compound & symmetry & method & remark & Nb$_{5}$Se$_{4}$–Ta$_{5}$Se$_{4}$ mixing energy (I4/m endmembers as reference) [meV per atom] \\
\hline
Ta3Nb2Se4 & Cm & SCAN+rVV10 & doubtful: it includes the strain energy of another functional's geometry & 17.86 \\